## Zr$_4$NiZn$_3$ intermetallic (space group #123), (1 1 0) face, 9.2 Å film
HSE06 results
density of states within about 0.2 eV of the Fermi energy: 0.720 states/eV per atom

## BaTlAs (space group P3m1), Zn substituting for Tl, 1 in 9
SevenNet-l3i5 (machine-learned potential) results
energy of substitution: -0.3 eV